First-principles data

Calculations on an O atom (neighbours Ga at 1.84 Å (which has 4 O), Ga at 1.86 Å (4 O), Zn at 2.01 Å (5 O)) in amorphous In-Ga-Zn oxide (In:Ga:Zn = 2:3:1) (defect-free, quenched sample 3, 1 eV broadening, energy scale calibrated to ZnO's measured peak) with r2SCAN with half a core hole (remark: such values missed their lab check; a learned potential made the glass) yield an E_onset (O K-edge, σ = 0.25 Mb) of 532.54 eV, a centre of gravity of the oxygen K-edge X-ray absorption spectrum over 528–548 eV of 539.28 eV, an energy of the 1st of 2 peaks in the oxygen K-edge X-ray absorption spectrum of 535.1 eV and an O K-edge absorption peak energy (2nd of 2 peaks) of 538.5 eV.
Calculations on the reaction Hf-O + H2S → Hf-SH + H-O of one molecule with one Hf-O bond in glassy HfO2 (for a single typical 2.28 Å bond, target Hf 8-fold coordinated by O, leaving O 4-fold by Hf at 90°, 97° and 100° to the bond) with PBE0-D3(BJ) on r2SCAN+rVV10 geometries (remark: a learned potential made the glass; the molecule falls apart with no barrier) yield a calculated Γ-point band gap of the product supercell of 5.88 eV.
Calculations on F on C's site next to Ti on Si's site in 4H-SiC (space group P63mc) (4H polytype, charge 0, spin 1/2, on the hexagonal site of Si and the quasi-cubic site of C, about Cs symmetry, nucleus: C with 4 Si at 1.85 to 1.89 Å, 3.53 Å from the atom with the most spin, mean of 2 alike) with DD-PBE0 on HSE06 geometries yield an A_iso(¹³C) of 10.3 MHz, an anisotropic ¹³C HFC A_aniso (A∥ = A_iso + 2A_aniso) of 1.99 MHz and a Voronoi spin population of the atom of 0.018 electrons.
With HSE, we obtain for a zinc–sulfur divacancy (v_Zn–v_S) in cubic SZn (minimum-energy configuration at every charge state) (remark: not checked against measurements) an Ω_rel at q = 0 of 4.7 Å^3, a slope of the defect formation energy versus biaxial strain in the (001) plane (tensile positive) for charge state 0 of -18 meV/%, a lowest slope of formation energy vs. tensile strain among defect orientations, uniaxial stress along [110], charge 0 of -18 meV/% and a highest slope of formation energy vs. tensile strain among defect orientations, uniaxial stress along [110], charge 0 of -1 meV/%.